Simulation summary

1. KSrRhH6 (space group F-43m), +2% biaxial strain in the (110) plane: r²SCAN+D3(BJ)-ATM atomic volume 12.9 Å3/atom
2. ZnMgO₂ (space group P3m1, #156), +4.5% uniaxial deformation along [0001]: WC theoretical bandgap 1.60 eV [experiment: Mg0.5Zn0.5O (alloy): band gap 4.5 eV (film)]
3. WMo₃Ti₂C₃ (space group P3m1, #156): HSE12s+SOC density of states within about 0.2 eV of the Fermi energy 0.413 states/eV per atom
4. CoGe₂ (space group Cmce, #64), (001) in-plane biaxial strain of -1.5%: PBEsol atomic volume 13.7 Å3/atom